Calculated properties

[HSE06 hybrid DFT] BaInTeO6 in P312, (11-20) surface, 10.9 Å film (remark: doubtful: it includes the strain energy of another functional's geometry): surface energy = 0.88 J m-2
[DFT-LDA] HfIrCoIn in F-43m, (110) surface, 9.0 Å film (remark: doubtful: it includes the strain energy of another functional's geometry): surface energy = 1.88 J m-2
[DFT-LDA] Ta2W2S3Se5 in P3m1, neutral vacant W site (site 2 of 2), 48 atoms per supercell, pure elements as reference (remark: doubtful: it includes the strain energy of another functional's geometry): formation enthalpy = 5.40 eV
[PBEsol+D3] corundum-type In2O3 in R-3c (remark: doubtful: it includes the strain energy of another functional's geometry): ΔEf = -1.71 eV atom⁻¹ [observed: formation enthalpy -1.9193 eV/atom (α, 298 K)]